First-principles data

Crystal & Space group & Theory & Thermal expansion along c at 300 K by a learned potential [10⁻⁶/K] \\
\hline
Nb3Te4 & P63/m & a learned potential, quasi-harmonic to first order, on a structure that the potential relaxed and DFT didn't & 11.6 \\
In$_3$Pd$_2$Sn & Pmma & a learned potential, quasi-harmonic to first order, on a structure that the potential relaxed and DFT didn't & 14.4 \\
GeSmSn & Cmcm & a learned potential, quasi-harmonic to first order, on a structure that the potential relaxed and DFT didn't & 12.3 \\
Er$_3$Sm$_3$Tl$_2$ & Im$\bar{3}$m & a learned potential, quasi-harmonic to first order, on a structure that the potential relaxed and DFT didn't & 14.3 \\
Cu3ZnP2 & Pn-3m & a learned potential, quasi-harmonic to first order, on a structure that the potential relaxed and DFT didn't & 15.4 \\
Bi$_5$Ce$_3$Ti & P6$_3$/mcm & a learned potential, quasi-harmonic to first order, on a structure that the potential relaxed and DFT didn't & 17.7 \\
PrPdIn$_{5}$ & No. 123 & a learned potential, quasi-harmonic to first order, on a structure that the potential relaxed and DFT didn't & 17.4 \\
BSn$_3$Zr$_5$ & P6$_3$/mcm & a learned potential, quasi-harmonic to first order, on a structure that the potential relaxed and DFT didn't & 10.7 \\
La2Pd3Ge4 & Cmcm & a learned potential, quasi-harmonic to first order, on a structure that the potential relaxed and DFT didn't & 12.4 \\
Au$_{17}$Ba$_2$ & R$\bar{3}$m & a learned potential, quasi-harmonic to first order, on a structure that the potential relaxed and DFT didn't & 14.8 \\
zinc germanium diarsenide (ZnGeAs$_2$) & I$\bar{4}$2d & a learned potential, quasi-harmonic to first order, on a structure that the potential relaxed and DFT didn't & 4.8 \\
ScMoB4 & Pbam & a learned potential, quasi-harmonic to first order, on a structure that the potential relaxed and DFT didn't & 3.8 \\